Within RPBE//r2SCAN+rVV10, the etch step *IrF4 + *F → IrF5(g) (the Ir is an adatom, and takes F from the terrace) on Ir(111) with a terrace F density of 8.8 per nm² (periodic surface cell, 1.02 nm² in area) (remark: not checked against measurements; its electronic state is in doubt) is found to have a forward activation energy, relative to the initial state (IS) of 0.57 eV and a backward barrier from the adsorbed product state of 0.15 eV.
Within hybrid DFT (HSE06), t-HfO2:Sc (P42/nmc) with 18.8% Sc on the cation sublattice and 4.69% charge-compensating V_O on the O sublattice (stress-free, Hf26Sc6O61 SQS supercell, one configuration) (remark: the same calculation in r2SCAN+rVV10 missed its lab check; the tetragonal cell is distorted, and is tetragonal only on average; nearer to cubic than to tetragonal) is found to have a mean static dielectric constant at fixed strain of 23.3, a lowest eigenvalue of the clamped static dielectric tensor of 21.4, an intermediate principal clamped static permittivity ε^S of 23.1 and a largest principal static relative permittivity ε^S of 25.3.
Within HSE06 on r2SCAN geometries, an O vacancy (charge +1; the missing O was bonded to 2 Ga and 1 Zn; nearest metals Ga at 1.8 Å, Zn at 2.5 Å, Ga at 2.7 Å, Zn at 3.6 Å and Ga at 3.7 Å) in gallium zinc oxide (amorphous, 1 Ga per 1 Zn) (remark: not checked against measurements; a learned potential made the glass; this form is never the stable one in HSE06) is found to have an overall ESR hyperfine broadening from In, Ga and H nuclei (standard deviation σ) of 142.1 mT, a square root of the second central moment of the full EPR spectrum due to In, Ga and H hyperfine interactions without the nucleus contributing most of 3.5 mT and a PR_spin (fraction of cell, ≈160 atoms) of 0.018.
The reaction toluidine → C7H8N* + H* (by N-H scission, opening one of the surface's Si-N bonds; toluidine = p-toluidine) on amorphous Si3N4 with surface densities of 4.3 NH2 and 4.3 NH per nm² (1.16 nm² of surface per supercell) was studied in rev-vdW-DF2//r2SCAN+rVV10 (remark: r2SCAN+rVV10 missed its lab check on barriers; its edge-sharing tetrahedra may be unusually reactive; one patch of a glass that a learned potential made; the slab has a lower form), where its reaction barrier from the adsorbed state equals 1.48 eV and its ΔE‡ relative to the separated reactants equals 0.65 eV.
The W-H pair (W on Cu's site and interstitial H) in Cu (space group Fm-3m) (108-site supercell) was studied in DFT (r2SCAN) (remark: not checked against measurements; only an order of magnitude, with no vibrational entropy), where its base-10 logarithm of the mass-action constant for pair formation at 100 °C (dilute solution, concentrations per host atom) equals 2.8 and its base-10 logarithm of the mass-action constant for pair formation at 400 °C (dilute solution, concentrations per host atom) equals 2.1.
gas-phase Rh⁻ formation from Rh(OAc)⁻ by OAc elimination was studied in ωB97M-V//ωB97X-D3(BJ) (remark: not checked against measurements; a ground state's spin is unsure; an atom's spin-orbit lowering may be too small), where its E_diss at 0 K equals 3.65 eV.
A Ga atom (neighbours O at 1.84, 1.85 and 1.87 Å; H at 1.59 Å; nearest metal Zn at 2.69 Å; 1.59 Å from the defect) at an O vacancy holding two H (charge 0; as two H on metals; the missing O was bonded to 1 In, 1 Ga and 1 Zn; nearest metals Ga at 1.9 Å, Zn at 2.3 Å, In at 2.5 Å, Ga at 2.8 Å and Ga at 3.1 Å) in amorphous InGaZnO4 was studied in DFT (r2SCAN) (remark: not checked against measurements; a learned potential made the glass; includes a lasting rearrangement of the glass; with the core hole its sign may differ), where its initial-state contribution to the Ga 1s binding energy shift from the average over Ga atoms in the defect-free film equals 0.04 eV and its Ga 1s binding energy shift in the initial-state approximation, relative to the same atom without the defect equals 0.21 eV.
B at an interstitial site in 4H-silicon carbide (most stable geometry for each charge state) was studied in DFT (r2SCAN) (remark: not checked against measurements), where its E(+3/+2) - E_VBM equals 0.53 eV, its dε(+3/+2)/dP, referenced to the VBM equals 7 meV/GPa and its d(E_C − E_T)/dp, +3/+2 level equals -4 meV/GPa.
gas-phase CrBr2 fragmenting into CrBr and atomic bromine was studied in PBE0-D3(BJ)//ωB97X-D3(BJ) (remark: not checked against measurements), where its energy required to break the bond at T = 0 K equals 3.14 eV.
Within B2GP-PLYP-D3(BJ)//ωB97X-D3(BJ), the gas-phase negative-ion formation process SiS + e⁻ → S⁻ + Si (remark: not checked against measurements) is found to have a thermodynamic threshold (T = 0 K) of 4.18 eV.
the GaCl2⁺ + NC4H8 + 2e⁻ channel in electron ionization of gas-phase GaCl2(NC4H8) (ligand: pyrrolidino) was studied in B2GP-PLYP-D3(BJ)//ωB97X-D3(BJ) (remark: not checked against measurements), where its thermodynamic threshold (T = 0 K) equals 11.31 eV.
Within r2SCAN+rVV10, the reaction [C5H14NSi]* + HfCp2Cl2 → Cl* + [C5H14NSi]Hf(C5H5)2Cl* (HfCp2Cl2 = dichlorobis(cyclopentadienyl)hafnium) at a full inhibitor layer of (dimethylamino)trimethylsilane (bound by SiMe3(NMe2) → SiC5H14N* + ½ H2; 2.0 per nm²) on clean W(110) (1.48 nm² of surface per supercell) is found to have a reacting Hf···N separation at the transition state of 3.14 Å, a reacting Hf···Cl separation at the transition state of 5.45 Å and a reacting Cl···W separation at the transition state of 2.50 Å.